Formula	Case	Functional	Remark	pre-reaction highest occupied energy level of the slab with respect to vacuum [eV]	Vacuum-referenced lowest unoccupied eigenvalue of the slab prior to the step [eV]
a-Si3N4 surface at coverages of 4.3 nm⁻² for NH2 and 4.3 nm⁻² for NH	etch step (*N)2(*NH)SiF + HCl(g) → (*N)2SiClF···*NH2 (HCl adding across the Si-N back bond (to *NH)), Si with F at 1.61 Å and N at 1.70, 1.78 and 1.82 Å in the initial state, 1.16 nm² per cell	r²SCAN+rVV10	one patch of a glass that a learned potential made; one site of one small amorphous model; the surface is metastable, as it has a lower form	-4.75	-0.89